formula; symmetry; system; method; remark; result; measured
GaSbSeTe2; C2/m; -; r2SCAN+D3(BJ); -; average volume per atom 31.0 Å³/atom; -
Li₂CdI₄; P-42m; (001) biaxial strain, ε = +1.2%; DFT-PBEsol; without LO-TO splitting; highest Γ-point phonon frequency 311 cm^-1; -
Be₂SnSiP₄; I-4; (001) biaxial strain, ε = +1%; vdW-DF3-opt1; -; "strain energy 1.665 meV per atom; mean in-plane stress σ∥ (positive = tensile) 1.502 GPa"; -
YGaO₃; R3c; -; DFT (r2SCAN); -; "orientationally averaged effective hole mass (harmonic average) 2.273 m_0; shear modulus (VRH average) 76.88 GPa; polycrystalline Young's modulus (Hill) 197.5 GPa; largest normal-mode wavenumber at the simulation cell's Brillouin-zone center 697.9 cm^-1; mixing enthalpy with respect to R-3c Ga₂O₃ and R-3c Y₂O₃ 0.360 meV per atom; isotropic Poisson ratio (VRH) 0.285"; -
Ba2CaZn3O3S3; R3; -4.5% biaxial strain in the (0001) plane; MS1; -; "strain energy 33.11 meV per atom; mean in-plane stress σ∥ (positive = tensile) -6.293 GPa"; -
Cd₃Zn₅S₅Se₃; P3m1; -; hybrid DFT (HSE06); -; theoretical lowest direct band-gap energy E_dir 2.118 eV; -
Zr₂MnFeRu₄; I4/mmm; -; DFT (r2SCAN); -; net magnetic moment μ 0.96 μB per atom; -
CrAg₃Se₄; P-43m; -; DFT (LDA); "doubtful; without LO-TO splitting"; highest Γ-point phonon frequency 290 cm^-1; -
TiMo₃CN₃; P3m1; -; AM05; doubtful: the average over energy may be far from the value at the Fermi level itself, and can even change the other way; density of electronic states g(E) within roughly 0.2 eV on either side of the Fermi level 0.420 states/eV per atom; -
SnCdSe₂; Pmmn; -; rVV10; -; "reflectivity R(λ = 589 nm) 50.61 %; RI at 589 nm 4.109; RI at 193 nm 1.254; extinction coefficient k at 193 nm 1.665"; -
InGa3Al4P8; R3m; -; PET-OMat-S (machine-learned potential); -; average volume per atom 21.5 Å³/atom; -
Sc₂NiZn; Fm-3m; -; hybrid DFT (HSE06); -; theoretical band-gap energy 0.00 eV; -
Ca₂EuZn₂Ga; I4/mmm; -; DFT-PBEsol; -; "density of electronic states g(E) within roughly 0.4 eV on either side of the Fermi level 1.289 states/eV per atom; DOS spin polarization near EF 53.73 %; shear modulus (VRH average) 26.37 GPa; polycrystalline Young's modulus (Hill) 64.92 GPa; largest normal-mode wavenumber at the simulation cell's Brillouin-zone center 191.6 cm^-1; maximum site-projected spin moment 6.745 Bohr magnetons"; -
CV₂; P-3m1; ε = +3% along [0001], all other strain components zero; DFT-PBEsol; -; "density of electronic states g(E) within roughly 0.2 eV on either side of the Fermi level 0.514 states/eV per atom; mean Fermi speed 2.050 10⁵ m/s; strain energy 13.06 meV per atom; applied uniaxial stress (σ > 0 for tension) 12.84 GPa"; -
NaVCl₃; P6₃/mmc; -; DFT-PBEsol; "not the ground state; doubtful: it relaxed to a cell whose proportions differ from the given one's by over 8%"; net magnetic moment μ 0.48 μB per atom; -
Ti₃Ir₂Si₃; P-62m; -; DFT-PBEsol; -; K0 178 GPa; -
1T-ZrTe₂; P-3m1; +3% [1-100] uniaxial strain; HSE06+D3(BJ); without LO-TO splitting; highest Γ-point phonon frequency 237 cm^-1; -
HIrSSe; R3m; -; MACE-MPA-0 (machine-learned potential); -; K0 44 GPa; -
Rb₂NaInICl₃; Pm; -; DFT-PBEsol; -; K0 14 GPa; -
Ca6ZrSe8; Fm-3m; at 2 GPa; DFT (r2SCAN); -; theoretical band-gap energy 1.96 eV; -
R-Nb2O5; C2/m; -; DFT (r2SCAN); -; "min. optical phonon freq. at Γ (imag. as negative) 125.2 cm^-1; average high-frequency dielectric constant 4.715; long-wavelength refractive index n∞ averaged over polarisation directions 2.171"; Nb2O5 (B, C2/c): refractive index 2.64 (at 632.8 nm)
NaSr₂AcTe₂Se₂; P2/m; ε = +3% along [010], all other strain components zero; DD-r2SCANH; -; theoretical band-gap energy 2.74 eV; -
Ni2GeO4; Fd-3m; -; optB86b-vdW; -; net magnetic moment μ 0.57 μB per atom; -
RbRuF6; R-3m; -; RS-DDH; -; maximum site-projected spin moment 2.343 Bohr magnetons; -
Li₃F₂Cl; P-3m1; -; hybrid DFT (HSE06); -; average volume per atom 10.9 Å³/atom; -
ScZrRuAu; P4mm; in the ScZrRuRh lattice; HSE12; doubtful; mean Fermi speed 6.119 10⁵ m/s; -
ZnC₄H₄Se₂S₂; C2; -; DFT-PBEsol; -; "shear modulus (VRH average) 8.63 GPa; polycrystalline Young's modulus (Hill) 22.08 GPa; largest normal-mode wavenumber at the simulation cell's Brillouin-zone center 2944 cm^-1; mixing enthalpy with respect to C2 ZnC₄H₄S₄ and C2 ZnC₄H₄Se₄ 3.224 meV per atom; isotropic Poisson ratio (VRH) 0.279; longitudinal sound velocity vl (polycrystalline) 3.353 km s⁻¹"; -
Ti₂GeAsTe₂; P-4m2; -; DFT (LDA); -; ΔHf -0.67 eV/atom; -
NbW₃; Pm-3n; -; RPA@r2SCAN; -; mixing energy relative to W and Nb in the Pm-3n structure 82.70 meV per atom; -
Y5SbP4; Immm; +4.5% shear strain between [010] and [001]; DFT (LDA); -; density of electronic states g(E) within roughly 0.2 eV on either side of the Fermi level 0.136 states/eV per atom; -
RbNaZnS₂; C2/c; -; PBEsol+D3(BJ); -; theoretical band-gap energy 2.27 eV; -
La₂GaAl₂Ge; P-6m2; -; SevenNet-0 (machine-learned potential); -; "shear modulus (VRH average) 21.44 GPa; polycrystalline Young's modulus (Hill) 57.91 GPa; elastic modulus C11 106.1 GPa; elastic modulus C12 64.66 GPa; elastic modulus C13 47.22 GPa; elastic modulus C33 71.50 GPa"; -